Computed values

## (2×1)-reconstructed Si(100) surface with each dimer atom capped by a single F, etch step (*Si)2(*SiF)Si• + HCl(g) → (*Si)2(*SiF)SiCl + H(g) (the dangling bond taking Cl from HCl), 1.18 nm² surface cell
r²SCAN+rVV10 results
Si-Cl distance at the transition state (a bond that the reaction forms): 2.19 Å
scissile Cl–H bond length in the transition structure: 1.71 Å
lower bound on the imaginary frequency of the transition state: 675 cm^-1